DFT results

Crystal  Symmetry  System  Theory  Result
BaSrNb2O6  Fm-3m  at 10 GPa  GGA-PBEsol  electronic DOS in a window of about ±0.2 eV centered on the Fermi energy 0.221 states/eV per atom
tungsten diphosphide  C2/m  -  SG4  electronic DOS in a window of about ±0.2 eV centered on the Fermi energy 0.270 states/eV per atom
Nb4W3Mo2  P-3m1  -  TM  electronic DOS in a window of about ±0.2 eV centered on the Fermi energy 0.538 states/eV per atom
ZrRhAu2  P4/mmm  -  HSE06 hybrid DFT  electronic DOS in a window of about ±0.2 eV centered on the Fermi energy 0.716 states/eV per atom; Fermi velocity averaged over the Fermi surface 3.157 10⁵ m/s